[r²SCAN] CaRhBN in P4/nmm, (101) surface plane, outermost layer Ca, subsurface Rh: surface energy σ = 1.74 J/m^2
[r²SCAN] tetragonal Ru2Ge3, (001) surface plane, outermost layer a half-occupied layer of RuGe2, subsurface Ru: surface energy σ = 2.05 J/m^2